Simulation summary

formula, space group, case, method, defect formation enthalpy ΔH_f [eV]
HfZr₂Pd₄As₄, "P1, #1", "Vac_{Pd}⁰ (site 1 of 4), supercell size: 33 atoms, reference: pure elements", r2SCAN meta-GGA, 1.16